Simulation summary

We ran LAK ΔSCF on r2SCAN geometries on an O atom (neighbours Ga at 1.96 Å (which has 5 O), Zn at 1.97 Å (4 O), Zn at 1.98 Å (5 O), Zn at 2.06 Å (4 O); 3.55 Å from the defect) at an O vacancy (charge 0; the missing O was bonded to 1 In, 1 Ga and 2 Zn; nearest metals Ga at 1.4 Å, Zn at 1.4 Å, In at 2.5 Å, Zn at 2.7 Å and Zn at 3.4 Å) in amorphous In-Ga-Zn-O (In:Ga:Zn = 1:3:2) (remark: not checked against measurements; a learned potential made the glass) and found that its O 1s core-level binding energy shift relative to the O average in the defect-free film is -0.61 eV.